First-principles data

According to r2SCAN molecular dynamics, the recoil ejection of Ru from the surface of ruthenium (0001) (clean starting surface, added oxygen coverage 7.9 nm⁻²) (outward normal kick, Ru site with 9 Ru-Ru and 2 Ru-O bonds to the surface, 1.16 Å down from the uppermost atom, 0.76 nm² surface cell at 0 K) (remark: not checked against measurements) has an estimated outward kinetic energy of the ejected Ru atom after a recoil of 11.2 eV of 0.01 eV, an estimated outward kinetic energy of the ejected Ru atom after a recoil of 11.82 eV of 0.55 eV and an estimated outward kinetic energy of the ejected Ru atom after a recoil of 12.78 eV of 1.66 eV.